Computed values

ordered Ga₀.₈Al₀.₂P₀.₂As₀.₈ (Imm2, #44), (1 0 0) surface plane, 6.0 Å slab by PBEsol+D3 => electron affinity 4.8 eV
rhombohedral tungsten disulfide, sheet, 1-layer by r2SCAN+rVV10 => electron affinity 3.9 eV
2H-tin disulfide (P-3m1, #164), sheet, 2 layers thick by optB86b-vdW => electron affinity 5.4 eV; vs lab value: SnS2 (P-3m1): electron affinity 4.16 eV (single crystal, 300 K, slight surface contamination, possible band bending, XPS and IPES)
BP (P-6m2), sheet, 1 layer by LAK => electron affinity 4.2 eV
ordered W₀.₅Mo₀.₅SSe (Cm, #8), sheet, 1-layer by PBE+D3(BJ) => electron affinity 3.8 eV
YSc5N6 (Cmmm), (010) surface, 13.6 Å film by DFT (r2SCAN) => electron affinity 3.5 eV
anatase-type ZrO2 (I41/amd), (100) surface, 6.0 Å film by DFT-PBE => electron affinity 2.9 eV; vs lab value: ZrO2 (phase not stated): electron affinity 2.5 eV
ordered Hg₀.₅Zn₀.₅S (R3m, #160), (11-20) surface plane, 4.0 Å slab by DFT (r2SCAN) => electron affinity 3.9 eV
rutile germanium dioxide (P4₂/mnm, #136), (1 0 0) surface plane, 4.4 Å slab by HSE03 => electron affinity 5.6 eV
ordered ZnSe₀.₈Te₀.₂ (R3m, #160), (11-20) surface plane, 6.0 Å slab by DFT-PBEsol => electron affinity 3.7 eV
Si₅C₃Ge₂ (C2, #5), (1 0 0) surface plane, 11.4 Å slab by DFT-PBE => electron affinity 4.2 eV
silica (Cc, #9), (0 1 0) surface plane, 4.4 Å slab by HSE06@PBE => electron affinity 2.3 eV; vs lab value: SiO2 (amorphous): electron affinity 0.9 eV (300 K, approximate)